DFT results

ordered In0.5Ga0.5Sb (space group P3m1)
functional: GGA-PBEsol
formation energy: -0.1 eV/atom

CdSnSeTe (space group P3m1)
functional: r²SCAN+rVV10
lattice constant a: 4.277 Å
lattice constant c: 16.31 Å
density: 5.627 g/cm³
mean distance to the nearest neighbour: 2.772 Å

BiMg4Se2Cl (space group I4/mmm)
functional: DD-RSH-CAM
computed smallest direct gap: 2.119 eV

CuPd5 (space group P-62m)
functional: EAM (force field)
volume: 14 Å³/atom

Rh2ScYbTe2 (space group P-4m2), +1% biaxial strain in (001), no Poisson relaxation
functional: r2SCAN meta-GGA
remark: doubtful: two programs disagree under PBEsol
density of states within about 0.2 eV of the Fermi level: 0.547 states/eV per atom
energy relative to the unstrained cell: 2.906 meV/atom

Co2CrGe (space group Fm-3m)
functional: r2SCAN meta-GGA
volume: 11 Å³/atom

Pt6CrW (space group Pmm2)
functional: HSE06 hybrid DFT
computed band gap: 0.0 eV

ordered Si0.5Ge0.5S2 (space group I-4)
functional: GGA-PBEsol
electron effective mass: 0.77 m_e

Co6BSnPb (space group P4/nmm)
functional: SevenNet-l3i5 (machine-learned potential)
volume: 12 Å³/atom

GeSe2 (space group I-42d), -0.5% biaxial strain in the (110) plane
functional: HSE06 hybrid DFT
strain normal to the (110) plane: 0.498 %

IrAlCoCu (space group P3m1)
functional: revTPSS
density of states within about 0.2 eV of the Fermi level: 0.869 states/eV per atom
mean Fermi velocity: 2.547 10⁵ m/s
spin polarisation near the Fermi level: -12.11 %
largest spin moment on one atom: 1.230 μB

Hf2WNbTe8 (space group Pmm2)
functional: rev-vdW-DF2
computed band gap: 0.0 eV

Ni5HfY4 (space group P4/mmm)
functional: r2SCAN meta-GGA
formation energy: -0.4 eV/atom

HgAuCsS2 (space group Cmme)
functional: WC
hole mass (harmonic mean over directions): 0.557 m_e

ordered Sr0.25Ca0.75Cu (space group P3m1), -2% axial strain in the [1-100] direction
functional: PET-OMAD-S (machine-learned potential)
volume: 27 Å³/atom

CuF2 (space group Cmce), with the lattice vectors of AuF2
functional: rMGGAC
computed band gap: 1.2 eV